Calculated properties

At the r²SCAN level, polar orthorhombic HfO2 (space group Pca2_1) with 6.25% of the cations replaced by Y and 6.25% by Ta (zero stress, single Hf28Y2Ta2O64 SQS, lowest-energy unconstrained switching path found, 32 f.u. reversed) (remark: not checked against measurements) shows a polarization switching barrier of 60.8 meV per formula unit.
At the r²SCAN level, an interstitial O2 molecule in amorphous InGaZnO4 (remark: a learned potential made the glass; not checked against measurements, and a related check on crystals missed) shows a standard deviation over sites beside voids of the effective correlation energy U of 0.45 eV.